Within PBEsol + Landauer transport, B at the grain boundary of a Σ3 (110) twist bicrystal of bcc W (interstitial, 2.35 solute atoms per nm²) (remark: the same calculation in r2SCAN missed its lab check on pure metals' clean boundaries; the functionals differ widely on the added resistance; may not be converged) is found to have a segregation-induced change in GB specific resistance of -0.090 fΩ m², a specific resistance of 1.26 fΩ m², a mean electron reflectance of 52.8 % and a Landauer–Büttiker conductance per unit area of 0.4184 ×10¹⁵ S/m².